Calculated properties

Compound & Symmetry & Case & Theory & Frequency at 50% cumulative lattice thermal conductivity for 100 nm grains [1/cm] & Frequency at 90% cumulative lattice thermal conductivity for 100 nm grains [1/cm] \\
\hline
ZnYAsO & R$\bar{3}$m & calculated at 600 K & r²SCAN & 67 & 154 \\